Computed values

SrLaRh2N2 (space group P-4m2)
functional: r2SCAN
ε2^inter(3 eV): 6.7
ε2^inter(5 eV): 5.0

Ag3La2Ba (space group P4/mmm, No. 123)
functional: r2SCAN
single-crystal elastic constant C11: 56.5 GPa
single-crystal elastic constant C12: 35.1 GPa
single-crystal elastic constant C13: 33.3 GPa
single-crystal elastic constant C33: 63.6 GPa
single-crystal elastic constant C44: 16.2 GPa
single-crystal elastic constant C66: 21.2 GPa

FeK2F5 (space group C2/m, No. 12)
functional: HSE06
theoretical bandgap energy: 5.3 eV

NpAgCsS3 (space group Cmcm, No. 63)
functional: HSE06
theoretical minimum direct energy gap: 2.04 eV